Computed values

Q: What does transition-state theory on ωB97M-V//r2SCAN+rVV10 give for the reaction O-H* + HfCl4 → O-HfCl3* + HCl at a full inhibitor layer of bis(dimethylamino)dimethylsilane (bound by SiMe2(NMe2)2 + H* → SiC4H12N* + C2H7N; 3.1 per nm²) on amorphous Ta2O5 surface with an OH density of 4.7 nm⁻² (A = 1.27 nm², P = 10 Pa) (remark: not checked against measurements; an unconfirmed saddle; one patch of a glass that a learned potential made; the separated products may be too high; the slab has a lower form; with estimated vibrations)?
A: The log10 of the net rate per site in s⁻¹ at 150 °C, ignoring competing reactions is -8.2, the log10 of the net rate per site in s⁻¹ at 250 °C, ignoring competing reactions is -7.0 and the log10 of the net rate per site in s⁻¹ at 350 °C, ignoring competing reactions is -6.1.

Q: What does transition-state theory on rev-vdW-DF2//r2SCAN+rVV10 give for the reaction Ru(PhEt)(Et-chd) → Ru(PhEt)* + Et-chd (with further changes of bonds; Ru(PhEt)(Et-chd) = (1-ethyl-1,4-cyclohexadiene)(ethylbenzene)ruthenium) on amorphous SiO2 surface with an OH density of 4.1 nm⁻² (A = 1.45 nm², P = 10 Pa) (remark: this method missed its lab check on sticking probabilities; a higher saddle may lie on the way; a lower path may exist; one patch of a glass that a learned potential made; other bonds change too; the adsorbed and transition states count from slightly different forms of the surface; the adsorbed product is no minimum; the products lie above the transition state; the slab has a lower form)?
A: The log10 of the net rate per site in s⁻¹ at 150 °C, ignoring competing reactions is -6.8, the log10 of the net rate per site in s⁻¹ at 250 °C, ignoring competing reactions is -5.9, the log10 of the net rate per site in s⁻¹ at 350 °C, ignoring competing reactions is -5.3 and the log10 of the net rate per site in s⁻¹ at 450 °C, ignoring competing reactions is -4.8.

Task: estimate the transition-state theory on rev-vdW-DF2//r2SCAN+rVV10 result for the reaction HfCl4 → HfCl3* + Cl* at a full inhibitor layer of 3-hexyne (bound by hexyne → C6H9* + H*; 2.6 per nm²) on bare TiSi2(001) in the C54 phase (A = 1.57 nm², P = 10 Pa) (remark: not checked against measurements; an unconfirmed saddle; other bonds change too; the product can fall back, so it assumes a further step that takes 1 s; the slab has a lower form; with estimated vibrations).
Answer: log10 of the net rate per site in s⁻¹ at 150 °C, ignoring competing reactions -23.3, log10 of the net rate per site in s⁻¹ at 250 °C, ignoring competing reactions -21.5 and log10 of the net rate per site in s⁻¹ at 350 °C, ignoring competing reactions -20.3

Task: estimate the transition-state theory on optB88-vdW//r2SCAN+rVV10 result for the reaction [C4H9O3P]H* + Ru(EtCp)2 → [C4H9O3P]Ru(EtCp)* + EtCpH (Ru(EtCp)2 = bis(ethylcyclopentadienyl)ruthenium) at a full inhibitor layer of butylphosphonic acid (bound by BuPO3H2 → PC4H10O3* + ½ H2; 5.6 per nm²) on pristine (100) surface of TiN (A = 1.78 nm², P = 10 Pa) (remark: not checked against measurements; from a constrained structure, not a true saddle; its electronic state is in doubt; the final products' energy is unknown; with estimated vibrations).
Answer: log10 of the net rate per site in s⁻¹ at 150 °C, ignoring competing reactions -104.3, log10 of the net rate per site in s⁻¹ at 250 °C, ignoring competing reactions -84.5 and log10 of the net rate per site in s⁻¹ at 350 °C, ignoring competing reactions -71.1

Q: What does transition-state theory on optB88-vdW//r2SCAN+rVV10 give for the reaction Hf(NMe2)4 → Hf(NMe2)4* (between the inhibitors; Hf(NMe2)4 = tetrakis(dimethylamido)hafnium) at a full inhibitor layer of 1,2,4-triazole (bound by triazole → C2H3N3*; 3.8 per nm²), less one molecule per cell, on clean Ru(0001) (A = 1.57 nm², P = 10 Pa) (remark: not checked against measurements; from a constrained structure, not a true saddle; the inhibitors move aside, over an unknown barrier; the product can fall back, so it assumes a further step that takes 1 s; the top may be a constrained point on the way into the layer; with estimated vibrations)?
A: The log10 of the net rate per site in s⁻¹ at 150 °C, ignoring competing reactions is -1.1, the log10 of the net rate per site in s⁻¹ at 250 °C, ignoring competing reactions is -4.8 and the log10 of the net rate per site in s⁻¹ at 350 °C, ignoring competing reactions is -7.2.

Q: What does transition-state theory on r2SCAN+rVV10 give for the reaction MoCl5 → MoCl4* + Cl* at a full inhibitor layer of trimethylamine (bound by NMe3 → C3H8N* + ½ H2; 3.3 per nm²), less one molecule per cell, on clean Mo(110) (A = 1.54 nm², P = 10 Pa) (remark: not checked against measurements; from a constrained structure, not a true saddle; other bonds change too; with estimated vibrations)?
A: The log10 of the net rate per site in s⁻¹ at 250 °C, ignoring competing reactions is 4.1, the log10 of the net rate per site in s⁻¹ at 400 °C, ignoring competing reactions is 4.1 and the log10 of the net rate per site in s⁻¹ at 550 °C, ignoring competing reactions is 4.0.

Task: estimate the transition-state theory on HSE06-D3(BJ)//r2SCAN+rVV10 result for the reaction Si-H* + Hf(MeCp)2Me2 → Si-Hf(MeCp)2Me* + CH4 (Hf(MeCp)2Me2 = dimethylbis(methylcyclopentadienyl)hafnium) on Si(100)-(2×1), with one H on each dimer atom (1.18 nm² cell, gas at 10 Pa) (remark: r2SCAN+rVV10 missed its lab check on sticking probabilities; crowded by its periodic images).
Answer: log10 of the net rate per site in s⁻¹ at 150 °C, ignoring competing reactions -5.5, log10 of the net rate per site in s⁻¹ at 250 °C, ignoring competing reactions -4.8, log10 of the net rate per site in s⁻¹ at 350 °C, ignoring competing reactions -4.3 and log10 of the net rate per site in s⁻¹ at 450 °C, ignoring competing reactions -4.0

Task: estimate the transition-state theory on rev-vdW-DF2//r2SCAN+rVV10 result for the reaction Mo(CO)6 → Mo(CO)5* + CO at a full inhibitor layer of 1,2,4-triazole (bound by triazole + NH2* → C2H2N3* + NH3; 3.4 per nm²) on amorphous Si3N4 with 4.3 NH2 and 4.3 NH per nm² (1.16 nm² cell, gas at 10 Pa) (remark: not checked against measurements; its edge-sharing tetrahedra may be unusually reactive; one patch of a glass that a learned potential made; the slab has a lower form; with estimated vibrations).
Answer: log10 of the net rate per site in s⁻¹ at 150 °C, ignoring competing reactions -16.8, log10 of the net rate per site in s⁻¹ at 250 °C, ignoring competing reactions -13.7 and log10 of the net rate per site in s⁻¹ at 350 °C, ignoring competing reactions -11.5

Task: estimate the transition-state theory on ωB97M-V//r2SCAN+rVV10 result for the reaction SnCl4 → SnCl3* + Cl* on amorphous HfO2 surface with an OH density of 6.7 nm⁻² (A = 1.19 nm², P = 10 Pa) (remark: r2SCAN+rVV10 missed its lab check on sticking probabilities; one patch of a glass that a learned potential made; the product can fall back, so it assumes a further step that takes 1 s).
Answer: log10 of the net rate per site in s⁻¹ at 150 °C, ignoring competing reactions -4.9, log10 of the net rate per site in s⁻¹ at 250 °C, ignoring competing reactions -4.0, log10 of the net rate per site in s⁻¹ at 350 °C, ignoring competing reactions -3.4 and log10 of the net rate per site in s⁻¹ at 450 °C, ignoring competing reactions -3.0

Task: estimate the transition-state theory on optB88-vdW//r2SCAN+rVV10 result for the reaction Hf(OtBu)4 → Hf(OtBu)3* + OtBu* (Hf(OtBu)4 = tetrakis(tert-butoxo)hafnium) at a full inhibitor layer of ethanol (bound by EtOH → C2H5O* + ½ H2; 4.7 per nm²), less one molecule per cell, on bare Cu(111) (1.48 nm² cell, gas at 10 Pa) (remark: not checked against measurements; a product has no bond to the surface, and might desorb; includes a rearrangement of the surface; the inhibitors move aside, over an unknown barrier; with estimated vibrations).
Answer: log10 of the net rate per site in s⁻¹ at 150 °C, ignoring competing reactions -6.3, log10 of the net rate per site in s⁻¹ at 250 °C, ignoring competing reactions -6.0 and log10 of the net rate per site in s⁻¹ at 350 °C, ignoring competing reactions -5.8

Q: What does transition-state theory on rev-vdW-DF2//r2SCAN+rVV10 give for the reaction CoCp2 → Co(C5H5)* + C5H5* (CoCp2 = bis(cyclopentadienyl)cobalt) at a full inhibitor layer of aniline (bound by aniline → C6H6N* + ½ H2; 2.0 per nm²), less one molecule per cell, on clean Co(0001) (A = 1.47 nm², P = 10 Pa) (remark: not checked against measurements; from a constrained structure, not a true saddle; with estimated vibrations)?
A: The log10 of the net rate per site in s⁻¹ at 150 °C, ignoring competing reactions is 2.6, the log10 of the net rate per site in s⁻¹ at 250 °C, ignoring competing reactions is 1.9 and the log10 of the net rate per site in s⁻¹ at 350 °C, ignoring competing reactions is 1.3.

Task: estimate the transition-state theory on r2SCAN+rVV10 result for the reaction [C4H8O]H* + Ru(EtCp)2 → [C4H8O]Ru(EtCp)* + EtCpH (Ru(EtCp)2 = bis(ethylcyclopentadienyl)ruthenium) at a full inhibitor layer of butanal (bound by butanal + H* → C4H9O*; 3.0 per nm²), less one molecule per cell, on hydroxylated monoclinic ZrO2(-111) with 4.5 bridging OH nm⁻² (A = 1.33 nm², P = 10 Pa) (remark: not checked against measurements; an unconfirmed saddle; the separated products may be too high; with estimated vibrations).
Answer: log10 of the net rate per site in s⁻¹ at 150 °C, ignoring competing reactions -20.7, log10 of the net rate per site in s⁻¹ at 250 °C, ignoring competing reactions -17.1 and log10 of the net rate per site in s⁻¹ at 350 °C, ignoring competing reactions -14.6

Q: What does transition-state theory on HSE06-D3(BJ)//r2SCAN+rVV10 give for the reaction Hf(NMe2)4 → Hf(NMe2)3* + NMe2* (Hf(NMe2)4 = tetrakis(dimethylamido)hafnium) at a full inhibitor layer of bis(dimethylamino)dimethylsilane (bound by SiMe2(NMe2)2 + H* → SiC4H12N* + C2H7N; 1.4 per nm²), less one molecule per cell, on OH-covered Cu2O(100) (5.6 bridging OH per nm²), a model for native Cu oxide (A = 1.43 nm², P = 10 Pa) (remark: not checked against measurements; from a constrained structure, not a true saddle; in the adsorbed product the ligand only bridges to the surface; the product can fall back, so it assumes a further step that takes 1 s; with estimated vibrations)?
A: The log10 of the net rate per site in s⁻¹ at 150 °C, ignoring competing reactions is -1.9, the log10 of the net rate per site in s⁻¹ at 250 °C, ignoring competing reactions is -4.8 and the log10 of the net rate per site in s⁻¹ at 350 °C, ignoring competing reactions is -7.0.

Q: What does transition-state theory on optB88-vdW//r2SCAN+rVV10 give for the reaction O-H* + Ru(tmm)(CO)3 → O-Ru(CO)3(tmm·H)* (Ru(tmm)(CO)3 = tricarbonyl(trimethylenemethane)ruthenium) at a full inhibitor layer of trimethoxy(propyl)silane (bound by Si(nPr)(OMe)3 + H* → SiC5H13O2* + CH4O; 2.0 per nm²) on amorphous WO3 with 4.1 OH/nm² (model of the native oxide on W) (A = 1.46 nm², P = 10 Pa) (remark: not checked against measurements; a structure isn't fully relaxed; an upper limit; from a constrained structure, not a true saddle; one patch of a glass that a learned potential made; other bonds change too; the final products' energy is unknown; the true top may be higher; with estimated vibrations)?
A: The log10 of the net rate per site in s⁻¹ at 150 °C, ignoring competing reactions is -10.4, the log10 of the net rate per site in s⁻¹ at 250 °C, ignoring competing reactions is -8.6 and the log10 of the net rate per site in s⁻¹ at 350 °C, ignoring competing reactions is -7.3.

Q: What does transition-state theory on ωB97M-V//r2SCAN+rVV10 give for the reaction APTES → C9H22NO3Si* + H* (by N-H scission; APTES = (3-aminopropyl)triethoxysilane) on amorphous Al2O3 surface with an OH density of 7.2 nm⁻² (A = 1.11 nm², P = 10 Pa) (remark: r2SCAN+rVV10 missed its lab check on sticking probabilities; crowded by its periodic images; one patch of a glass that a learned potential made; the product can fall back, so it assumes a further step that takes 1 s; the slab has a lower form; with estimated vibrations)?
A: The log10 of the net rate per site in s⁻¹ at 150 °C, ignoring competing reactions is -15.4, the log10 of the net rate per site in s⁻¹ at 250 °C, ignoring competing reactions is -12.7, the log10 of the net rate per site in s⁻¹ at 350 °C, ignoring competing reactions is -10.8 and the log10 of the net rate per site in s⁻¹ at 450 °C, ignoring competing reactions is -10.9.

Task: estimate the transition-state theory on optB88-vdW//r2SCAN+rVV10 result for the reaction [C2H3O2]* + MoCl5 → Cl* + [C2H3O2]MoCl4* at a full inhibitor layer of acetic acid (bound by AcOH → C2H3O2* + ½ H2; 7.2 per nm²) on clean Pt(111) (A = 1.67 nm², P = 10 Pa) (remark: not checked against measurements; a product has no bond to the surface, and might desorb; an unconfirmed saddle; each molecule is taken to wait as the bound ion; the adsorbed precursor is ionized, so this holds only at about one per cell; with estimated vibrations).
Answer: log10 of the net rate per site in s⁻¹ at 250 °C, ignoring competing reactions -14.9, log10 of the net rate per site in s⁻¹ at 400 °C, ignoring competing reactions -11.8 and log10 of the net rate per site in s⁻¹ at 550 °C, ignoring competing reactions -9.8

Q: What does transition-state theory on rev-vdW-DF2//r2SCAN+rVV10 give for the reaction Hf(NMe2)4 → C8H23HfN4* + H* (by C-H scission; Hf(NMe2)4 = tetrakis(dimethylamido)hafnium) at a full inhibitor layer of p-toluidine (bound by toluidine → C7H8N* + ½ H2; 2.0 per nm²) on clean W(110) (A = 1.48 nm², P = 10 Pa) (remark: not checked against measurements; an unconfirmed saddle; assumes that the H is carried off; the inhibitors move aside, over an unknown barrier; with estimated vibrations)?
A: The log10 of the net rate per site in s⁻¹ at 150 °C, ignoring competing reactions is -16.7, the log10 of the net rate per site in s⁻¹ at 250 °C, ignoring competing reactions is -14.8 and the log10 of the net rate per site in s⁻¹ at 350 °C, ignoring competing reactions is -13.5.

Task: estimate the transition-state theory on optB88-vdW//r2SCAN+rVV10 result for the reaction [C2H3O2]* + MoO2Cl2 → Cl* + [C2H3O2]MoO2Cl* at a full inhibitor layer of acetic acid (bound by AcOH + OH* → C2H3O2* + H2O; 4.1 per nm²), less one molecule per cell, on amorphous TiO2 surface with an OH density of 4.1 nm⁻² (A = 1.46 nm², P = 10 Pa) (remark: not checked against measurements; from a constrained structure, not a true saddle; one patch of a glass that a learned potential made; the product can fall back, so it assumes a further step that takes 1 s; with estimated vibrations).
Answer: log10 of the net rate per site in s⁻¹ at 250 °C, ignoring competing reactions -7.6, log10 of the net rate per site in s⁻¹ at 400 °C, ignoring competing reactions -9.0 and log10 of the net rate per site in s⁻¹ at 550 °C, ignoring competing reactions -9.9

Task: estimate the transition-state theory on HSE06-D3(BJ)//r2SCAN+rVV10 result for the reaction O-H* + HfCl4 → O-HfCl3* + HCl at a full inhibitor layer of butanethiol (bound by BuSH + OH* → C4H9S* + H2O; 5.2 per nm²), less one molecule per cell, on amorphous InGaZnO4 with 6.9 OH per nm² (1.16 nm² cell, gas at 10 Pa) (remark: not checked against measurements; from a constrained structure, not a true saddle; one patch of a glass that a learned potential made; the separated products may be too high; the slab has a lower form; the true top may be higher; with estimated vibrations).
Answer: log10 of the net rate per site in s⁻¹ at 150 °C, ignoring competing reactions 2.9, log10 of the net rate per site in s⁻¹ at 250 °C, ignoring competing reactions 2.0 and log10 of the net rate per site in s⁻¹ at 350 °C, ignoring competing reactions 1.4